Computed values

* RuMoV (#129): SOGGA (remark: doubtful: it includes the strain energy of another functional's geometry) E_f -0.08 eV/atom